Compound & System & Theory & Remark & Result \\
\hline
bare (1$\bar{1}$02) surface of α-Al$_{2}$O$_{3}$ & ordered monolayer of C6H6O (R-OH → RO* + H*, R = phenyl, H* on a surface anion), areal density 4.11 nm⁻², 2-molecule supercell & optB88-vdW on rev-vdW-DF2 geometries & this kind of calculation missed its lab check; such changes were mostly too negative & coating-induced vacuum level shift without band bending -0.21 eV \\
clean GaN(10$\bar{1}$0) surface & ordered monolayer of the phosphonic acid C11H23O3P (R-PO(OH)2 → RPO3H* + H*, R = undec-10-enyl, H* on a surface anion), areal density 3.04 nm⁻², 1-molecule supercell & r2SCAN+rVV10 on rev-vdW-DF2 geometries & this kind of calculation missed its lab check; such changes were mostly too negative; protons moved, so the layer isn't quite the equation's product & coating-induced vacuum level shift without band bending 0.82 eV \\
hydroxylated rutile SnO2(110), with 4.7 terminal OH and 4.7 bridging OH per nm² & ordered monolayer of the silanetriol C8H20O3Si (O-H* + R-Si(OH)3 → O-Si(OH)2R* + H2O, R = octyl), areal density 4.66 nm⁻², 2-molecule supercell & r2SCAN+rVV10 on rev-vdW-DF2 geometries & this kind of calculation missed its lab check; sensitive to the slab's thickness; such changes were mostly too negative; the silanes aren't cross-linked & coating-induced vacuum level shift without band bending 0.01 eV \\
bare tetragonal SrTiO3(001), SrO-ended & ordered monolayer of the carboxylic acid C5H10O2 (R-COOH → RCOO* + H*, R = butyl, H* on a surface anion), 4.95 molecules per nm², 3 per cell & optB88-vdW on rev-vdW-DF2 geometries & this kind of calculation missed its lab check; such changes were mostly too negative & coating-induced vacuum level shift without band bending 1.79 eV \\
unmodified nickel (111) & ordered monolayer of the carboxylic acid C12H24O3 (R-COOH → RCOO* + ½ H2, R = 11-hydroxyundecyl), areal density 4.81 nm⁻², 1-molecule supercell & BEEF-vdW on rev-vdW-DF2 geometries & this kind of calculation missed its lab check; such changes were mostly too negative & overlayer-induced change in work function ΔW -2.00 eV \\
unmodified platinum (111) & ordered monolayer of the phosphonic acid C18H39O3P (R-PO(OH)2 → RPO3* + H2, R = octadecyl), areal density 4.28 nm⁻², 2-molecule supercell & BEEF-vdW on rev-vdW-DF2 geometries & this kind of calculation missed its lab check; such changes were mostly too negative & overlayer-induced change in work function ΔW -1.32 eV \\
unmodified cobalt (0001) & ordered monolayer of the carboxylic acid C7H5F9O2 (R-COOH → RCOO* + ½ H2, R = 1H,1H,2H,2H-perfluorohexyl), areal density 3.81 nm⁻², 2-molecule supercell & BEEF-vdW on rev-vdW-DF2 geometries & this kind of calculation missed its lab check; such changes were mostly too negative & overlayer-induced change in work function ΔW 0.77 eV \\
bare monoclinic ZrO2(001) & ordered monolayer of the amine C18H39N (R-NH2 → RNH2*, R = octadecyl), 2.48 molecules per nm², 2 per cell & r2SCAN+rVV10 on rev-vdW-DF2 geometries & this kind of calculation missed its lab check; such changes were mostly too negative; the surface may rebuild to a lower form; includes a rearrangement of the surface & coating-induced vacuum level shift without band bending -1.54 eV \\
adsorbate-free wurtzite-structure ZnO(10$\bar{1}$0) & ordered monolayer of the thiol C2H6S (R-SH → RS* + H*, R = ethyl, H* on a surface anion), areal density 3.98 nm⁻², 2-molecule supercell & rev-vdW-DF2 & this kind of calculation missed its lab check; such changes were mostly too negative & coating-induced vacuum level shift without band bending -0.68 eV \\
unmodified tantalum (110) & ordered monolayer of the phosphonic acid C6H6F9O3P (R-PO(OH)2 → RPO3H* + ½ H2, R = 1H,1H,2H,2H-perfluorohexyl), areal density 3.26 nm⁻², 1-molecule supercell & r2SCAN+rVV10 on rev-vdW-DF2 geometries & this kind of calculation missed its lab check; such changes were mostly too negative & overlayer-induced change in work function ΔW -2.43 eV \\
unmodified rhodium (111) & ordered monolayer of the phosphonic acid C8H19O3P (R-PO(OH)2 → RPO3* + H2, R = octyl), areal density 4.02 nm⁻², 1-molecule supercell & rev-vdW-DF2 & this kind of calculation missed its lab check; such changes were mostly too negative & overlayer-induced change in work function ΔW -1.07 eV \\
unmodified ruthenium (0001) & ordered monolayer of the phosphonic acid C18H39O3P (R-PO(OH)2 → RPO3* + H2, R = octadecyl), areal density 3.17 nm⁻², 1-molecule supercell & rev-vdW-DF2 & this kind of calculation missed its lab check; such changes were mostly too negative & overlayer-induced change in work function ΔW -1.04 eV \\
bare W(110) & ordered monolayer of the phosphonic acid C6H2F5O3P (R-PO(OH)2 → RPO3H* + ½ H2, R = pentafluorophenyl), 2.83 molecules per nm², 1 per cell & rev-vdW-DF2 & this kind of calculation missed its lab check; such changes were mostly too negative & overlayer-induced change in work function ΔW -1.10 eV \\
hydroxylated monoclinic HfO$_{2}$ ($\bar{1}$11) carrying terminal OH at 2.3 nm⁻² and bridging OH at 2.3 nm⁻² & ordered monolayer of the aminosilane C22H49NSi (O-H* + R-SiMe2(NMe2) → O-SiMe2R* + HNMe2, R = octadecyl), areal density 2.29 nm⁻², 1-molecule supercell & optB88-vdW on rev-vdW-DF2 geometries & this kind of calculation missed its lab check; such changes were mostly too negative & coating-induced vacuum level shift without band bending -0.37 eV \\
bare NiAl(110) & ordered monolayer of the phosphonic acid C12H27O3P (R-PO(OH)2 → RPO3* + H2, R = dodecyl), 3.46 molecules per nm², 2 per cell & r2SCAN+rVV10 on rev-vdW-DF2 geometries & this kind of calculation missed its lab check; such changes were mostly too negative; the molecules pull a cation off the surface, and may etch it & overlayer-induced change in work function ΔW -1.40 eV \\
bare θ-TaN(0001), Ta termination & ordered monolayer of the phosphonic acid C6H7O3P (R-PO(OH)2 → RPO3H* + ½ H2, R = phenyl), areal density 3.84 nm⁻², 2-molecule supercell & optB88-vdW on rev-vdW-DF2 geometries & this kind of calculation missed its lab check; such changes were mostly too negative; noisy by about 0.05 eV; not every molecule is bonded to the surface; a ring has leant over, and binds through its carbons; a proton has passed between the heads, so the equation gives their average form & overlayer-induced change in work function ΔW -0.25 eV \\
(0001)-oriented β-Si$_{3}$N$_{4}$ functionalized with OH (6.0 nm⁻²) and NH (6.0 nm⁻²) & ordered monolayer of the silanetriol C7H10O3Si (O-H* + R-Si(OH)3 → O-Si(OH)2R* + H2O, R = benzyl), areal density 2 nm⁻², 1-molecule supercell & rev-vdW-DF2 & this kind of calculation missed its lab check; such changes were mostly too negative; the silanes aren't cross-linked & coating-induced vacuum level shift without band bending -0.80 eV \\
bare TiN(100) & ordered monolayer of the carboxylic acid C8H8O2 (R-COOH → RCOO* + ½ H2, R = benzyl), 3.74 molecules per nm², 1 per cell & BEEF-vdW on rev-vdW-DF2 geometries & this kind of calculation missed its lab check; such changes were mostly too negative & overlayer-induced change in work function ΔW 0.52 eV \\
rutile GeO$_{2}$, clean (110) surface & ordered monolayer of the sulfonic acid C8H18O3S (R-SO3H → RSO3* + H*, R = octyl, H* on a surface anion), areal density 2.8 nm⁻², 1-molecule supercell & rev-vdW-DF2 & this kind of calculation missed its lab check; sensitive to the slab's thickness; such changes were mostly too negative & coating-induced vacuum level shift without band bending -1.87 eV \\
unmodified iridium (111) & ordered monolayer of the phosphonic acid C8H19O3P (R-PO(OH)2 → RPO3* + H2, R = octyl), areal density 4.49 nm⁻², 2-molecule supercell & rev-vdW-DF2 & this kind of calculation missed its lab check; such changes were mostly too negative & overlayer-induced change in work function ΔW -1.86 eV \\
unmodified molybdenum (110) & ordered monolayer of the phosphonic acid C7H9O3P (R-PO(OH)2 → RPO3H* + ½ H2, R = benzyl), areal density 4.77 nm⁻², 2-molecule supercell & BEEF-vdW on rev-vdW-DF2 geometries & this kind of calculation missed its lab check; such changes were mostly too negative & overlayer-induced change in work function ΔW -2.15 eV \\
unmodified silver (111) & ordered monolayer of the alkyne C8H6 (R-C≡CH → RCC* + ½ H2, R = phenyl), areal density 3.47 nm⁻², 1-molecule supercell & rev-vdW-DF2 & this kind of calculation missed its lab check; such changes were mostly too negative & overlayer-induced change in work function ΔW -1.19 eV \\
bare WC(0001), ending in W & ordered monolayer of the carboxylic acid C5H10O2 (R-COOH → RCOO* + ½ H2, R = butyl), areal density 4.55 nm⁻², 1-molecule supercell & r2SCAN+rVV10 on rev-vdW-DF2 geometries & this kind of calculation missed its lab check; such changes were mostly too negative; a carboxylate has bent over, and binds through its carbon too & overlayer-induced change in work function ΔW -0.86 eV \\
4H-SiC(0001):OH, with a 1:1 ratio of OH to top-layer Si atoms & ordered monolayer of the aminosilane C10H12F5NSi (O-H* + R-SiMe2(NMe2) → O-SiMe2R* + HNMe2, R = pentafluorophenyl), areal density 2.04 nm⁻², 1-molecule supercell & optB88-vdW on rev-vdW-DF2 geometries & this kind of calculation missed its lab check; on the hexagonally stacked one of this polytype's two terraces; such changes were mostly too negative; the uncoated slab has two close forms, which differ in work function & coating-induced vacuum level shift without band bending 0.75 eV \\